Simulation summary

Q: What does Eliashberg theory (on r²SCAN's linear response, with PBEsol's spin-orbit correction) give for orthorhombic Ta$_{9}$W (Cmmm, No. 65) (spin-orbit: if heavy)?
A: The isotropic Migdal–Eliashberg critical temperature is 7.2 K, the anisotropic Eliashberg T$_{c}$ (r2SCAN, with any spin-orbit correction) is 7.4 K, the electron-phonon coupling constant λ is 0.92, the logarithmic moment ω$_{log}$ of the Eliashberg spectral function at the r2SCAN level, after any spin-orbit correction is 12.4 meV, the r2SCAN electronic specific heat coefficient γ, including any spin-orbit correction is 52.59 mJ/(mol K²) and the clean-limit London penetration depth (r2SCAN, with any spin-orbit correction) is 38 nm.